Computed values

tetragonal CaGePt2Si in P4/nmm, tetragonal, neutral Pt interstitial (Pt(i)), 30-atom supercell | HISS | N(E) within ~0.4 eV of EF: 0.297 states/eV per atom